According to HSE06 + transition-state theory with a kT/h prefactor, a near-interface Si DB (back bonds to 2 Si + 1 O) in HfO2/SiO2/Si(001) model 2 (0.5 Å into the Si from interface 1, the upper (001) face of Si against SiO2, total charge 0, reaction: Si• + H2 → Si-H + H) (remark: one path at one site in one model; the released atom ends up bonded, not free; this method missed its lab check) has a log10 of the zero-point-corrected forward rate per second (at 125 °C) of 2.8, a log10 of the zero-point-corrected forward rate per second (at 400 °C) of 7.2, a log10 of the zero-point-corrected reverse rate per second (at 125 °C) of -8.5 and a log10 of the zero-point-corrected reverse rate per second (at 400 °C) of 0.4. At the HSE06 + transition-state theory with a kT/h prefactor level, O-vacancy defect near the interface of an amorphous SiO2 film on amorphous InGaZnO4 (model #2) (2.3 Å into the amorphous InGaZnO4 from interface 1, total charge +1, reaction: H in the O vacancy → the vacancy + H on a nearby anion) (remark: one path at one site in one model; may include a change elsewhere in the stack; not checked against measurements) shows a log10 of the zero-point-corrected forward rate per second (at 125 °C) of -5.3 and a log10 of the zero-point-corrected forward rate per second (at 400 °C) of 2.3. At the HSE06 + transition-state theory with a kT/h prefactor level, a threefold-coordinated Si atom (C_3≡Si•) near the interface of SiO2 on polar 4H-SiC faces (0.8 Å into the 4H-SiC from interface 1, the Si face, (0001), of 4H-SiC against SiO2, total charge -1, reaction: Si-H + H in a bond of the channel → bare Si + H2) (remark: one path at one site in one model; the bonds that change differ from those named; an end point may not be fully relaxed; more than one step, with one saddle converged; the reactants have a lower arrangement; this method missed its lab check) shows a log10 of the zero-point-corrected forward rate per second (at 125 °C) of 10.5 and a log10 of the zero-point-corrected forward rate per second (at 400 °C) of 11.7. At the RPBE + transition-state theory with a kT/h prefactor level, an O₂Si≡Si• centre near the SiO2/Si(110) interface (1.4 Å into the amorphous SiO2 from interface 1, total charge 0, reaction: Si-H + HF → Si-F + H2) (remark: one path at one site in one model; not checked against measurements) shows a log10 of the zero-point-corrected forward rate per second (at 125 °C) of -4.1 and a log10 of the zero-point-corrected forward rate per second (at 400 °C) of 3.1. At the HSE06 + transition-state theory with a kT/h prefactor level, a Si dangling bond back-bonded to three N atoms near the interface of Si3N4 on the polar faces of GaN (1.0 Å into the amorphous Si3N4 from interface 2, the N face, (000-1), of GaN against Si3N4, total charge 0, reaction: Si-H + NH3 → Si-NH2 + H2) (remark: one path at one site in one model; not checked against measurements) shows a log10 of the zero-point-corrected forward rate per second (at 125 °C) of -11.6, a log10 of the zero-point-corrected forward rate per second (at 400 °C) of -1.4, a log10 of the zero-point-corrected reverse rate per second (at 125 °C) of -2.4 and a log10 of the zero-point-corrected reverse rate per second (at 400 °C) of 4.1. According to r²SCAN+rVV10 + transition-state theory with a kT/h prefactor, a Ge dangling bond (backed by three Ge) near the interface of nitrided GeO2 on Ge(001) (0.9 Å into the Ge from interface 2, total charge 0, reaction: Ge• + H2 → Ge-H + H) (remark: one path at one site in one model; the released atom ends up bonded, not free; not checked against measurements) has a log10 of the zero-point-corrected forward rate per second (at 125 °C) of -5.7, a log10 of the zero-point-corrected forward rate per second (at 400 °C) of 2.2, a log10 of the zero-point-corrected reverse rate per second (at 125 °C) of 5.8 and a log10 of the zero-point-corrected reverse rate per second (at 400 °C) of 8.9. According to LC-ωPBE + transition-state theory with a kT/h prefactor, an N dangling bond (backed by two Si) near the interface of nitrided SiO2 on Si0.75Ge0.25(110) strained to Si (0.3 Å into the amorphous SiO2 from interface 2, total charge 0, reaction: N• + H2 → N-H + H) (remark: one path at one site in one model; the released atom ends up bonded, not free; the reactants have a lower arrangement; not checked against measurements) has a log10 of the zero-point-corrected forward rate per second (at 125 °C) of 7.6 and a log10 of the zero-point-corrected forward rate per second (at 400 °C) of 10.0.